copper nickel sulfide CuNi₂S₄ [No. 227] / DFT-PBE / energy of formation: -0.3 eV/atom
barium zirconium lead oxide Ba₃ZrPb₂O₉ [No. 164], cell parameters taken from Ba₃ZrTi₂O₉ / DFT-HSE06 / calculated band gap: 3.6 eV
magnesium mercury zinc sulfide MgHgZn₃S₅ [No. 160] / PBE+D3 (remark: doubtful: the cell isn't fully relaxed) / mean electron mass: 0.15 m_e
PbZrO3 [P4mm], on the lattice of PbTiO3 / DFT (LDA) / calculated band gap: 2.1 eV
tungsten molybdenum sulfide W₃MoS₈ [No. 187] / PBE+D3(BJ) / mean electron mass: 0.57 m_e
iron hafnium silicide Fe₂HfSi₂ [No. 57] / DFT-PBE / longest distance from Hf to its first shell of neighbours: 3.336 Å
CsGeBrI₂ [No. 123], cell parameters taken from CsGeClI₂ / rev-vdW-DF2 / bulk modulus: 26 GPa
niobium carbide NbC [No. 187], cell parameters taken from WC / PBE+rVV10L / calculated band gap: 0.0 eV; vs experimental value: unstrained NbC (NaCl type, Fm-3m): band gap 0 eV (a metal, no gap)
Ga4TeSe2S [Cm], +1.2% biaxial strain in the (001) plane / DFT (LDA) / volume: 22 Å³/atom
Ti-Mo-Al compound Ti₃Mo₃Al₄ [No. 38] / DFT-PBEsol / density of states within about 0.2 eV of the Fermi level: 0.433 states/eV per atom
ZrSiC₂ [No. 156] / DFT-PBE / calculated band gap: 0.9 eV
SnSi₂Ge₃ [No. 119] / DFT-r2SCAN / calculated smallest direct gap: 0.413 eV